Simulation summary

GFN1-xTB (tight binding) run on Pt₂Se₆Zr [P3̄m1] (remark: doubtful: it relaxed to a cell whose proportions differ from the given one's by over 8%; without LO-TO splitting) finished: highest zone-center phonon = 216 cm⁻¹